NbSiAs (No. 129) was studied in r2SCAN, where its minimum over directions of the r2SCAN phonon-limited resistivity ρ at room temperature equals 37.26 micro-ohm cm.
Rb4Au7Sn2 (R-3m) was studied in r2SCAN, where its minimum over directions of the r2SCAN phonon-limited resistivity ρ at room temperature equals 61.28 micro-ohm cm.
Within r2SCAN, strontium subnitride (No. 166) is found to have a minimum over directions of the r2SCAN phonon-limited resistivity ρ at room temperature of 5.82 micro-ohm cm, a resistivity anisotropy ρ_max/ρ_min (r2SCAN) of 16.37, an electrical resistivity due to phonon scattering at 77 K, calculated with Ziman's formula and the r2SCAN functional of 1.16 micro-ohm cm, a temperature coefficient of the phonon-limited resistivity at room temperature in r2SCAN of 0.38 % per K, a Drude relaxation time at room temperature (r2SCAN) of 84.7 fs and an unscreened plasma frequency ω_p from the r²SCAN functional of 2.61 eV.
Sr2RhH2 (No. 139) was studied in r2SCAN, where its minimum over directions of the r2SCAN phonon-limited resistivity ρ at room temperature equals 21.82 micro-ohm cm, its resistivity anisotropy ρ_max/ρ_min (r2SCAN) equals 4.34, its electrical resistivity due to phonon scattering at 77 K, calculated with Ziman's formula and the r2SCAN functional equals 5.89 micro-ohm cm, its temperature coefficient of the phonon-limited resistivity at room temperature in r2SCAN equals 0.372 % per K, its Drude relaxation time at room temperature (r2SCAN) equals 19.0 fs and its unscreened plasma frequency ω_p from the r²SCAN functional equals 2.96 eV.